Simulation summary

With mBJ, we obtain for Cu3TeS3Cl in R3m a calculated widest gap near the Fermi level of 1.081 eV and a calculated gap between filled and empty levels of 1.081 eV.
Calculations on the Mo_Ti defect (site 2 of 2) in C1 Hf1 N2 Ti2 in Imm2, orthorhombic (1/10 substitution) with DFT (PBE) yield a density of states within about 0.4 eV of the Fermi level of 0.335 states/eV per atom.
Calculations on HfTa3C4 in R-3m with RPBE yield a density of states within about 0.4 eV of the Fermi level of 0.290 states/eV per atom.
Calculations on Nb3 O8 Ta1 in Cmmm, orthorhombic with MACE-MPA-0 (machine-learned potential) (remark: without LO-TO splitting) yield a highest zone-center phonon of 628 cm-1.
Calculations on O4 Sc1 Ta1 in P21, monoclinic with MACE-MPA-0 (machine-learned potential) yield a bulk modulus of 203 GPa.
With DFT (PBEsol), we obtain for the (10-10) surface of Be2 Mn1 in P63/mmc, hexagonal (film 7.1 angstroms in thickness) (remark: doubtful) a mean distance to the nearest neighbour of 2.095 Å, a distance between the film's outermost nuclei of 6.126 Å and a shortest distance between two atoms of 1.954 Å.
Calculations on a thin film exposing the (110) face of Co1 Ti1 (approx. thickness 12 Å, Ga instead of the outermost Ti) with DFT (PBEsol) (remark: doubtful) yield a density of states within about 0.2 eV of the Fermi level of 0.808 states/eV per atom and a spin polarisation near the Fermi level of 14.35 %.
With DFT (PBEsol), we obtain for the (100) surface of Bi2Se3 in Pnma (11.7 Å film) an ionization potential of 5.3 eV.